First-principles data

formula  symmetry  functional  width of the hyperbolic frequency range [eV]  average imaginary part of the interband relative permittivity (800–2500 nm)
orthorhombic CaCd4  Immm  r2SCAN meta-GGA  0.00  31